DFT results

Within RPBE, an ordered alloy with vanadium at a site fraction x = 1/8 on the titanium sublattice of NTi in #225 (neutral Ti7VN8 cell of symmetry Fm-3m, in tension along [100], other stresses relaxed) is found to have a true axial stress σt under 1% tensile strain of 4.61 GPa, a true axial stress σt under 2.5% tensile strain of 10.6 GPa, a true axial stress σt under 5% tensile strain of 18.4 GPa, a true axial stress σt under 7.5% tensile strain of 23.9 GPa, a true axial stress σt under 10% tensile strain of 27.0 GPa and a true axial stress σt under 12.5% tensile strain of 28.1 GPa.
Interstitial B at the 1/2⟨111⟩ edge dislocation in Nb in Im-3m (Burgers vector 1/2⟨111⟩, line along ⟨112⟩, glide plane (110), one defect per 8.0 Å of line) was studied in r2SCAN on PBEsol geometries (remark: this method missed its lab check in other metals), where its dislocation binding energy Eb (Eb > 0 means attraction) equals 0.86 eV.
Within rev-vdW-DF2//r2SCAN+rVV10, the reaction SiF4(g) → SiF3* + F* (dissociative adsorption) at two bonded surface atoms (bare Ge and bare Ge) on otherwise hydrogen-terminated Ge(110) surface (surface cell area 1.36 nm²) (remark: not checked against measurements) is found to have an adsorption energy before reaction (negative if bound) of -0.18 eV and a reaction energy ΔE, separated reactants → product of -0.27 eV.
the reaction Hf(N(CH3)2)3(NH3)(Cp)* → Hf(HN(CH3)2)(N(CH3)2)2(NH2)(Cp)* on Hf/N-terminated HfN(100) was studied in rev-vdW-DF2 (remark: a much lower path may exist), where its r(N···H) of the scissile bond in the transition structure equals 1.20 Å, its N···H distance in the TS geometry (bond making) equals 1.45 Å, its imaginary frequency of the transition state (magnitude, rigid slab) equals 941 1/cm, its net Bader charge of the adsorbate at the transition state equals -0.33 e and its ZPE correction to the forward barrier equals -0.14 eV.
Within transition-state theory on rev-vdW-DF2//r2SCAN+rVV10, the reaction In(CH3)2* → InCH3* + CH3* (decomposition of an adsorbed fragment; the group's CH3 moves to a surface In atom that is three or more bonds from its site, and its In atom bonds to a surface N atom that is two bonds from its site) at two bonded surface atoms (In-H and N-In(CH3)2) on InN (101̄0) surface, otherwise clean (surface cell area 1.61 nm²) (remark: r2SCAN+rVV10 missed its lab check on barriers; the surface rearranged as it relaxed) is found to have a lg(k/s⁻¹), path start → TS, at 400 °C of 10.4, a lg(k/s⁻¹), path start → TS, at 550 °C of 10.7 and a lg(k/s⁻¹), path start → TS, at 700 °C of 10.9.
a capacitor at V = 0 (film: wurtzite Al₀.₈₆B₀.₁₄N (0001), both electrodes: TaN (111) with N termination) (8 cation monolayers, zigzag-chain minority-cation order, rs-TaN epitaxially strained to the film, single-domain state) was studied in r2SCAN+rVV10 (remark: not checked against measurements), where its mean cation–anion relative polar displacement along the plane normal in the bulk equals 0.56 Å.
The reaction O-Hf(NEtMe)3* + AcOH → O-Hf(NEtMe)2(OAc)* + HNEtMe (co-reactant's ligand exchange; following O-H* + Hf(NEtMe)4 → O-Hf(NEtMe)3* + HNEtMe; the grafted Hf is bonded to one O and one OH of the surface) on α-cristobalite SiO₂(101) with 4.9 Q3 silanols (single Si-OH) per nm² (surface cell area 1.63 nm²) was studied in rev-vdW-DF2//r2SCAN+rVV10 (remark: not checked against measurements; includes a rearrangement after desorption; other bonds change too), where its desorption energy E_des (gaseous product) equals -0.20 eV.
wurtzite ZnO co-doped with Li (8.33% of cation sites) and Sc (8.33% of cation sites) (no applied stress, one quasirandom Zn₄₀Li₄Sc₄O₄₈ supercell, single-domain homogeneous reversal by way of the h-BN-type structure) was studied in r2SCAN+rVV10 (remark: not checked against measurements), where its ferroelectric switching barrier equals 48.3 meV per formula unit, its energy of the polarization-reversed state with respect to the starting state, for a fixed dopant arrangement equals -1.7 meV per formula unit and its ferroelectric polarization Ps along c, half of the total reversal 2P_s equals 76.9 μC cm⁻².
Br bound to the Si vacancy in cubic RuSi in #221 (8 Ru and 6 Si around the Br atom, energy to form the vacancy counted, Br₂ gas as the Br source, removed Si placed in a pure Si reservoir) was studied in PBEsol on rescaled r2SCAN geometries (remark: not checked against measurements), where its dissolution energy neglecting zero-point vibrations equals 4.72 eV and its solution energy including r2SCAN zero-point energy equals 4.74 eV.
Within PBE0-D3(BJ) on r2SCAN+rVV10 geometries, the reaction La-O + H2O → La-OH + H-O of one molecule with one La-O bond in non-crystalline La₂O₃ (on average for 2 bonds taken as representative) (remark: the same calculation in r2SCAN+rVV10 missed its lab check on reaction energies; a learned potential made the glass; the search is unsure in glasses with a metal; many such bonds gave no path; at some sites the attacked bond doesn't fully break; at some sites the search may have missed a lower form) is found to have a ΔEr with respect to the isolated gas molecule and the empty glass host (exothermic if < 0) of -1.05 eV.
Within HSE06 on r2SCAN geometries, an O atom (bonded to 1 In and 2 Zn; 2.51 Å from the defect) at interstitial H (charge -1; as H on metal; nearest metals Zn at 1.8 Å, In at 1.8 Å, Zn at 3.2 Å, Ga at 3.4 Å and Ga at 3.7 Å) in a-InGaZnO (In:Ga:Zn = 4:1:1) (remark: such values missed their lab check; a learned potential made the glass; usually not the lowest form at this charge; includes a lasting rearrangement of the glass) is found to have a ¹⁷O QCC (C_Q) of 5.09 MHz.
Within transition-state theory on PBEsol with r2SCAN+rVV10's prefactor, an isolated Hf adatom at a close-packed step edge of Pt(100) (remark: the same calculation in r2SCAN+rVV10 missed its lab check on barriers; the adatom is metastable, as it's lower once it enters or rearranges the surface) is found to have a k_hop,down per path (T = 25 °C) of 2.5e-21 s⁻¹, a k_hop,down per path (T = 100 °C) of 1e-14 s⁻¹, a k_hop,down per path (T = 250 °C) of 3.7e-07 s⁻¹ and a k_hop,down per path (T = 400 °C) of 0.0057 s⁻¹.
Within r2SCAN+rVV10, a surface N atom (bonded to 4 Ta, and to Si of the adsorbate; 0.2 Å above the adsorbate-free surface's top heavy atom) beside intact adsorbed SiH(NMe2)3 on clean, distorted cubic TaN(100) surface (adsorption density 0.65 nm⁻²) (remark: the thin slab distorts; the surface is metastable, as it has a lower form) is found to have a shortest N-Ta bond distance of 2.14 Å, a longest N–Ta bond length of 2.35 Å and a surface–adsorbate N–Si bond length of 1.79 Å.
Within transition-state theory on rev-vdW-DF2//r2SCAN+rVV10, the reaction O-H* + AlMe2(OiPr) → O-AlMe(OiPr)* + CH4 (first ligand exchange) on amorphous Ta₂O₅ with 4.7×10¹⁴ OH/cm² (surface cell area 1.27 nm²) (remark: r2SCAN+rVV10 missed its lab check on barriers; one patch of a glass that a learned potential made) is found to have a log10 k (s⁻¹) for barrier crossing from the adsorbed state, 100 °C of 5.3, a log10 k (s⁻¹) for barrier crossing from the adsorbed state, 200 °C of 6.6, a log10 k (s⁻¹) for barrier crossing from the adsorbed state, 300 °C of 7.5 and a log10 k (s⁻¹) for barrier crossing from the adsorbed state, 400 °C of 8.1.
Within r²SCAN, a free-standing [001] nanowire (d = 0.95 nm) of orthorhombic PtSi in #62 (28 atoms per unit cell, composition Pt₁₄Si₁₄) (remark: partly reconstructed from the ideal cut) is found to have a mean bond-length relaxation (d_relaxed − d_ideal)/d_ideal from the ideal cut of -0.9 % and a max. NW cross-sectional width (nucleus to nucleus) of 8.8 Å.
Al on Si's site next to interstitial H in Si2N2O in Cmc21 (in its lowest form at each charge) was studied in DD-r2SCAN (remark: not checked against measurements), where its (0/+) donor level above the valence band equals 0.91 eV, its dε(+1/0)/dP, referenced to the VBM equals 13 meV/GPa and its d[EC − ε(+1/0)]/dP equals 50 meV/GPa.
Within r2SCAN ΔSCF, an O atom (neighbours Zn at 1.90 Å (which has 4 O), In at 2.18 Å (5 O), In at 2.22 Å (6 O), In at 2.40 Å (6 O)) in In-Zn-O in the amorphous phase (In:Zn at. ratio 2:1) (non-defective cell, melt-quench realization 7) (remark: not checked against measurements; a learned potential made the glass) is found to have an O 1s core-level binding energy shift relative to the O average in the defect-free film of 0.43 eV.
The reaction O-H* + O-Si(SiCl3)Cl2* → (O)2Si(SiCl3)Cl* + HCl (later ligand exchange; following O-H* + Si2Cl6 → O-Si(SiCl3)Cl2* + HCl; the grafted Si is bonded to two O and one OH of the surface; SiCl3 = trichlorosilyl) on hydroxylated monoclinic HfO₂(001) surface bearing 7.6 bridging OH per nm² (1.06 nm² surface cell) was studied in r2SCAN+rVV10, where its ΔZPE (reactants → separated products) equals -0.14 eV.
the gas-phase dissociative electron ionization of SbCl₃(thf) with loss of Cl⁺, leaving neutral SbCl₂(thf) and 2 outgoing electrons (thf: tetrahydrofuran) was studied in r2SCAN-D4//ωB97X-D3(BJ) (remark: not checked against measurements), where its thermochemical onset at 0 K equals 16.48 eV.
Within rev-vdW-DF2, the elementary step Si₃H₈* + I* → SiH₃SiH₂SiH₂* + HI* on Si/Ti-terminated Ti₅Si₃(0001) (remark: not checked against measurements; the program warned about an electronic state; an adsorbate has partly split) is found to have a reaction energy relative to isolated adsorbed species, without coadsorbate interactions of 1.47 eV.
Within r2SCAN on HSE06 geometries, Si on Al's site next to a vacancy of Al in wurtzite AlN in P63mc (charge 0, spin 1, about C1 symmetry, nucleus: Al with 4 N at 1.87 to 1.89 Å, 1.89 Å from the atom with the most spin) is found to have a ²⁷Al quadrupolar coupling constant of 3.48 MHz and a ∫(ρ↑ − ρ↓) dV over the atom's Voronoi cell of 0.001 electrons.
Within optB88-vdW//rev-vdW-DF2, CH₃N(CH₃)CHCH(a) → N(CH₃)₂(a) + C₂H₂(a) at the Al-terminated NiAl(100) surface (remark: not checked against measurements) is found to have a reaction energy relative to isolated adsorbed species, without coadsorbate interactions of -0.54 eV.
Within r2SCAN ΔSCF on r2SCAN+rVV10 geometries, an O atom (in C9H21O3Ti; bonded to C and Ti, and to In of the surface; one of 2 alike) of the adsorbed product of the step O-H* + Ti(OiPr)4 → O-Ti(OiPr)3* + iPrOH on hydroxylated (111)-oriented slab of bixbyite In₂O₃ with 3.4 bridged OH groups per nm² (adsorption density 0.56 nm⁻²) (remark: not checked against measurements; the product may have lower forms) is found to have an O 1s XPS binding-energy shift w.r.t. O bonded to C and Ti in gas-phase Ti[OCH(CH3)2]4 of -0.51 eV, an initial-state part of the O 1s shift (relative to O bonded to C and Ti in gaseous Ti(OiPr)4) of 0.53 eV and a final-state (screening) part of the O 1s shift (relative to O bonded to C and Ti in gaseous Ti(OiPr)4) of -1.04 eV.
Within r2SCAN-D4/SMD//B3LYP-D4 with 12 explicit outer waters, the aqueous equilibrium [Cu(C10H12N2O8)]²⁻ + H2O ⇌ [Cu(C10H12N2O8)(OH)]³⁻ + H⁺ (ligand, in any protonation state: ethylenediaminetetraacetate) (remark: the same calculation in ωB97M-V/SMD missed its lab check; the method's mean absolute error on like measurements is 2.6 log units) is found to have a pKa (25 °C) of 8.6.
Within LAK on r2SCAN geometries, an O atom (bonded to 2 In and 2 Ga; 3.69 Å from the defect) at interstitial H (charge -1; as H on metal; nearest metals In at 1.8 Å, In at 1.9 Å, Ga at 2.9 Å, Ga at 3.0 Å and Ga at 3.1 Å) in a-InGaZnO (In:Ga:Zn = 3:2:1) (remark: such values missed their lab check; a learned potential made the glass; usually not the lowest form at this charge; includes a lasting rearrangement of the glass) is found to have a ¹⁷O QCC (C_Q) of -2.61 MHz.
Within r2SCAN+rVV10 with HSE06 band edges, a scandium atom occupying a lead lattice site in galena (PbS) (dopant-favourable growth limit, (Δμ_Sc, Δμ_Pb) = (-3.59, 0) eV with respect to the elements) (remark: not checked against measurements) is found to have a formation energy at the VBM for charge state +1 of -0.32 eV and a midgap formation energy of 0.08 eV.
Within DD-PBE0 on HSE06 geometries, an yttrium atom occupying a germanium lattice site in quartz-type GeO₂ (charge +1, spin 1, about C1 symmetry, nucleus: O with 2 Ge at 1.75 to 1.76 Å, 5.36 Å from the atom with the most spin) (remark: a lower, rearranged state exists; the ground state is unsure) is found to have a ¹⁷O A_iso of -7.39 MHz, an anisotropic ¹⁷O hyperfine coupling constant b (A∥ = a + 2b) of -1.94 MHz, an e²qQ/h for ¹⁷O of -7.38 MHz and a ∫(ρ↑ − ρ↓) dV over the atom's Voronoi cell of 0.020 electrons.
Within rev-vdW-DF2, adsorbed SiH₂I₂ → adsorbed SiHI₂ + adsorbed H on Ni/Si-terminated NiSi(111) bearing 1.9 acac ligands per nm² (1.54 nm² cell, acac: acetylacetonate) (remark: this method missed its lab check on clean surfaces' barriers; a lower path may have been missed; the saddle is mainly another motion than the bond's breaking) is found to have an activation energy from the adsorbed reactant of 0.13 eV, an Ea of the reverse step, with the products adsorbed apart as the reference of 1.22 eV and an ETS − E(gas-phase reactant) of -0.51 eV.
Within r²SCAN, an In atom (bonded to 6 O; 2.76 Å from the defect) at interstitial H (charge -1; as a hydroxyl; nearest metals In at 2.7 Å, In at 2.8 Å, Zn at 2.9 Å, In at 3.2 Å and In at 3.3 Å) in a-InGaZnO (In:Ga:Zn = 10:1:1) (remark: such values missed their lab check, which had only other elements; a learned potential made the glass; it may ionize in a larger cell; metals trap two of the electrons, and in HSE06 such forms are almost never as stable as charge +1) is found to have a C_Q(¹¹⁵In) of 254 MHz and an asymmetry parameter of the nuclear quadrupole interaction of 0.85.
Within r2SCAN on HSE06 geometries, Co on Zr's site in monoclinic ZrO2 in P21/c (charge +1, spin 2, about C1 symmetry, nucleus: O with 1 Co at 2.08 Å and 3 Zr at 2.11 to 2.23 Å, 2.08 Å from the atom with the most spin) (remark: a lower, rearranged state exists; the ground state is unsure) is found to have an e²qQ/h for ¹⁷O of -2.17 MHz and a ∫(ρ↑ − ρ↓) dV over the atom's Voronoi cell of 0.108 electrons.
the gas-phase reaction Ta(N(CH3)2)5 + SiH3OH → Ta(N(CH3)2)4(OSiH3) + HN(CH3)2 (second reactant: a molecular model of a lone silanol, in its smallest model; surface modeled: silica) was studied in PW6B95-D3(BJ)//ωB97X-D3(BJ) (remark: not checked against measurements), where its ΔH_rxn at 298 K equals -77.7 kJ mol⁻¹.
An O atom (bonded to 1 In and 3 Zn; 3.43 Å from the defect) at interstitial H (charge -1; as a hydroxyl; nearest metals Zn at 2.4 Å, Zn at 2.4 Å, In at 2.6 Å, In at 2.7 Å and Zn at 2.7 Å) in In-Zn-O in the amorphous phase (In:Zn at. ratio 1:2) was studied in LAK on r2SCAN geometries (remark: such values missed their lab check; a learned potential made the glass; it may ionize in a larger cell; metals trap two of the electrons, and in HSE06 such forms are almost never as stable as charge +1; includes a lasting rearrangement of the glass), where its ¹⁷O QCC (C_Q) equals 2.03 MHz.